DFT results

With B3LYP-D4/C-PCM, we obtain for the third transition state for Si–N bond breaking in silicon nitride wet etching by aqueous H$_{3}$PO$_{4}$ (cluster model SiF$_{3}$-N(SiH$_{3}$)$_{2}$) (no further explicit waters, etchant at 1 mol/L, associative path; at this point: Si-N breaks) a length of the Si–N bond to the leaving group of 2.547 Å and an absolute value of the imaginary frequency of 110 cm⁻¹.